r2SCAN ΔSCF on r2SCAN+rVV10 geometries run on (-111)-oriented monoclinic HfO2 after surface hydroxylation (2.3 × 10¹⁴ terminal and 2.3 × 10¹⁴ bridging OH groups/cm²), surface O atom (bonded to 2 Hf, and to Ga of the adsorbate; 0.7 Å below the adsorbate-free surface's top heavy atom) beside the adsorbed product of the step O-H* + O-Ga(OH)2* → (O)2Ga(OH)* + H2O (earlier: GaMe3 binds at O-H and loses Me as CH4, then H2O replaces the grafted group's Me with OH, releasing CH4 (twice)), coverage = 0.76/nm2 (remark: its lab check passed, but had no case like this; the product may have lower forms) finished: O 1s binding energy (referenced to the vacuum level of the adsorbate-free surface, calibrated to one measured line) = 535.20 eV, O 1s CLS relative to the substrate component = -0.01 eV, initial-state contribution to the O 1s core-level shift relative to the substrate peak = -0.30 eV, relaxation contribution to the O 1s chemical shift with respect to the substrate peak = 0.29 eV
r²SCAN run on amorphous In-Ga-Zn oxide (In:Ga:Zn = 1:4:1), Ga atom (bonded to 4 O; 2.83 Å from the defect) at an O vacancy (charge +2; the missing O was bonded to 1 In, 1 Ga and 1 Zn; nearest metals Ga at 2.4 Å, Zn at 2.6 Å, In at 2.6 Å, Ga at 2.8 Å and Ga at 2.9 Å) (remark: not checked against measurements; a learned potential made the glass; without the cell's charged background, about 0.2 eV higher per unit of positive charge; with the core hole its sign may differ) finished: Ga 1s binding energy shift in the initial-state approximation, relative to the Ga mean in the pristine film = -0.27 eV, Ga 1s binding energy shift in the initial-state approximation, relative to the same atom without the defect = 0.18 eV
r2SCAN+rVV10 run on GaN(0001) with 1.0 × 10¹⁴ HF/cm² adsorbed on an initial termination of 75% Ga–OH and 25% Ga–H2O, 1.05 nm² supercell (remark: a rebuilt layer, which a real surface needn't reach; the polar slab has an unscreened field; the starting surface has a lower form) finished: change in vacuum level on surface modification, aligned to the potential in the slab interior = 0.53 eV
GGA-PBEsol run on a 4-atom Ta cluster on Rh(111), lowest form found, unreacted with the surface (remark: the same calculation in r2SCAN+rVV10 missed its lab check) finished: binding energy per atom relative to isolated adatoms (positive = bound) = -0.26 eV, detachment energy of one atom to an isolated adatom = -0.21 eV, excess energy per atom relative to the bulk metal = 0.49 eV, energy released per atom on forming the adsorbed cluster from free gas-phase atoms (positive if exothermic) = 8.44 eV, binding energy relative to separate adsorbed clusters of 2 and 2 atoms (positive if bound) = -0.19 eV
GGA-PBEsol run on polar orthorhombic (Pca21) HfO2 with Y on 3.12% of the cation sites and V on 3.12% of the cation sites, 0 GPa, Hf30YVO64 quasirandom supercell, single configuration (remark: not checked against measurements) finished: polycrystalline bulk modulus in the Hill approximation = 193 GPa, shear modulus (Voigt–Reuss–Hill average) = 102 GPa
ωB97M-V//r2SCAN+rVV10 run on hydroxylated wurtzite ZnO(0001) surface with a bridging OH density of 5.6 nm⁻², reaction OH* + HCOOH → O2CH* + H2O (surface group's replacement), 1.08 nm² supercell (remark: not checked against measurements; no saddle was found; the polar slab has an unscreened field; the product isn't quite the equation's) finished: overall energy barrier including desorption (largest rise from any state to a later one) = 1.08 eV
G0W0@ωB97X-D3(BJ)//ωB97X-D3(BJ) run on gaseous NbCl5(NHMe2), name: pentachloro(dimethylamine)niobium (remark: not checked against measurements) finished: negative of the energy of occupied level 13 relative to vacuum, counted from the highest, degenerate levels grouped = 16.3 eV, negative of the energy of occupied level 14 relative to vacuum, counted from the highest, degenerate levels grouped = 17.0 eV, negative of the energy of occupied level 15 relative to vacuum, counted from the highest, degenerate levels grouped = 18.0 eV, negative of the energy of occupied level 16 relative to vacuum, counted from the highest, degenerate levels grouped = 22.2 eV, negative of the energy of occupied level 17 relative to vacuum, counted from the highest, degenerate levels grouped = 23.9 eV, negative of the energy of occupied level 18 relative to vacuum, counted from the highest, degenerate levels grouped = 24.5 eV
rev-vdW-DF2 run on Al(CH3)2Cl* → Al(CH3)2* + Cl* on Ni-precovered Al/Ni-terminated NiAl(110) (22.4 Ni/nm²), supercell area of 0.94 nm² (remark: this method missed its lab check on clean surfaces' barriers; the surface itself rearranges; the program warned about an electronic state; the layer rearranges into a higher form than its reference, and a lower one may exist) finished: energy barrier for the surface reaction from the adsorbed initial state = 0.39 eV
HSE06 on r2SCAN geometries run on amorphous In-Ga-Zn-O (In:Ga:Zn = 1:1:2), O atom (bonded to 2 In and 2 Zn; to 2 In and 1 Zn without the defect; 3.17 Å from the defect) at an O vacancy holding one H (charge -1; as H on metal; the missing O was bonded to 1 In, 1 Ga and 2 Zn; nearest metals In at 1.6 Å, Ga at 1.6 Å, Zn at 2.5 Å, Ga at 2.9 Å and Zn at 2.9 Å) (remark: such values missed their lab check; a learned potential made the glass; metals trap two of the electrons, and in HSE06 such forms are almost never as stable as charge +1) finished: ¹⁷O QCC (C_Q) = -3.26 MHz
HSE run on oxygen vacancy with incorporated hydrogen near the interface between amorphous La2O3 and the amorphous SiO2 beneath it, 3.1 angstroms inside the La2O3 (amorphous) from interface 1 (remark: one site in one model; the glass itself may hold the carrier; a lower electronic state wasn't relaxed; this method missed its lab check) finished: E(0/-1) − E_V, with E_V of amorphous La2O3 = 4.38 eV
r²SCAN run on amorphous In-Zn oxide (In:Zn = 1:3), O atom (bonded to 1 In and 3 Zn; 2.95 Å from the defect) at interstitial H (charge -1; as a hydroxyl; nearest metals Zn at 2.3 Å, Zn at 2.4 Å, Zn at 2.4 Å, In at 2.7 Å and Zn at 2.8 Å) (remark: not checked against measurements; a learned potential made the glass; it may ionize in a larger cell; metals trap two of the electrons, and in HSE06 such forms are almost never as stable as charge +1; includes a lasting rearrangement of the glass; without the cell's charged background, about 0.2 eV higher per unit of positive charge; with the core hole its sign may differ) finished: O 1s binding energy shift in the initial-state approximation, relative to the O mean in the pristine film = -0.01 eV, O 1s binding energy shift in the initial-state approximation, relative to the same atom without the defect = 0.18 eV
r²SCAN run on amorphous In-Ga-Zn-O (In:Ga:Zn = 5:1:3), In atom (neighbours O at 2.07, 2.09, 2.09, 2.16 and 2.24 Å; nearest metal Zn at 2.98 Å; 2.87 Å from the defect) at interstitial H (charge +1; as a hydroxyl; nearest metals Ga at 2.5 Å, In at 2.6 Å, In at 2.6 Å, In at 2.9 Å and In at 3.1 Å) (remark: such values missed their lab check, which had only other elements; a learned potential made the glass) finished: C_Q(¹¹⁵In) = 186 MHz, electric-field-gradient (EFG) asymmetry η = 0.78